Simulation summary

| Compound | Space group | System | Functional | Remark | Result |
|---|---|---|---|---|---|
| monoclinic InNbO4 | C2/m, #12 | F incorporated on the O sublattice (F_O), 4i Wyckoff site with reduced coordinates (0.13, 0, 0.99) | r2SCAN with HSE06 band edges | further charges may be stable | unpaired electron number in the q = +1 state 0.00; unpaired electron number in the q = 0 state 1 |
| monoclinic C11H13ClN2O2 | P21, #4 | O-site vacancy (V_O), on the 2a site, fractional coordinates 0.41, 0.95, 0.15 | r2SCAN+rVV10 with HSE06 band edges | - | unpaired electron number in the q = 0 state 0.00; unpaired electron number in the q = -1 state 1 |
| monoclinic Sr2ZnBiP | P21/m, #11 | Zn-site vacancy (V_Zn) | r2SCAN+rVV10 with HSE06 band edges | - | unpaired electron number in the q = 0 state 0.00; unpaired electron number in the q = -1 state 1; unpaired electron number in the q = -2 state 0.00 |
| tetragonal In2MoO6 | P42/mnm, #136 | Sn incorporated on the In sublattice (Sn_In) | r2SCAN with HSE06 band edges | further charges may be stable; Its formation energy is below zero at every Fermi level, so either the crystal takes up this defect in bulk, or a competing phase that would limit it isn't listed | unpaired electron number in the q = +1 state 0.00; unpaired electron number in the q = 0 state 1 |
| hexagonal MgNH | P6/m, #175 | Mg-site vacancy (V_Mg), crystallographic position 6j, x/a = 0.07, y/b = 0.43, z/c = 0 | r2SCAN with HSE06 band edges | - | unpaired electron number in the q = +2 state 0.00; unpaired electron number in the q = +1 state 1; unpaired electron number in the q = 0 state 0.00; unpaired electron number in the q = -2 state 0.00 |
| triclinic CuZn3InS5 | P1, #1 | Mg incorporated on the Cu sublattice (Mg_Cu), on the 1a site, fractional coordinates 0.5, 0.87, 0.4 | r2SCAN with HSE06 band edges | further charges may be stable | unpaired electron number in the q = +1 state 0.00; unpaired electron number in the q = 0 state 1 |
| monoclinic Sr5Ti2N6 | C2/c, #15 | Ti self-interstitial (Ti_i) | r2SCAN with HSE06 band edges | further charges may be stable | unpaired electron number in the q = +4 state 0.00; unpaired electron number in the q = +3 state 1; unpaired electron number in the q = +1 state 1; unpaired electron number in the q = 0 state 2 |
| scheelite-type KIO4 | - | K self-interstitial (K_i) | r2SCAN with HSE06 band edges | further charges may be stable | unpaired electron number in the q = +1 state 0.00; unpaired electron number in the q = 0 state 1 |